DFT results

formula & space group & method & remark & magnetic moment [μB per atom] \\
\hline
TiAlLaBaO₆ & F4̄3m, cubic & hybrid DFT (HSE06) & - & 0.00 \\
AcCuO2 & R-3m & r2SCAN+U & - & 0.00 \\
LaCu3Mo6As2S6 & R-3 & DFT (r2SCAN) & - & 0.00 \\
MoTiKRbN₄ & Pca2₁, orthorhombic & DFT (r2SCAN) & - & 0.00 \\
BiGaO3 & R3c & DFT (PBEsol) & - & 0.00 \\
CsAlO2 & Cmce & r2SCAN+U & - & 0.00 \\
BiNaSe₂ & P4₁2₁2, tetragonal & r2SCAN+rVV10 & - & 0.00 \\
Ti7Ta5C9 & Cm & DFT (r2SCAN) & - & 0.00 \\
SnInTe₂ & R3̄m, rhombohedral & r2SCAN+rVV10 & - & 0.00 \\
Ga₂GeO₅ & P1̄, triclinic & DFT (r2SCAN) & - & 0.00 \\
orthorhombic PdGe & - & DFT (r2SCAN) & - & 0.00 \\
Tl₃HgZrLu₃ & P4mm, tetragonal & DFT (r2SCAN) & the magnetic order is undecided & 0.03 \\
Zn₃Au₂ & I4/mmm, tetragonal & DFT (r2SCAN) & - & 0.00 \\
Cr2Te2Se & P63/mmc & r2SCAN+rVV10 & - & 0.00 \\
Sn₂MgBaO₆ & C2/m, monoclinic & DFT (r2SCAN) & - & 0.00 \\
Cs₂Cl & I4/mmm, tetragonal & vdW-DF3-opt2 & - & 0.00 \\